Calculated properties

With DFT (r2SCAN), we obtain for Sc2Ga3Sn3 (Pmmm) (remark: metallic, and in good metals electrons carry most of the heat) a B/G of 3.92, a longitudinal speed of sound of 3.83 km s⁻¹, a transverse wave speed c_T of 1.67 km s⁻¹, a v_m of 1.89 km s⁻¹, a characteristic Debye temperature Θ of 204 K and a minimum phonon thermal conductivity of 0.53 W/mK.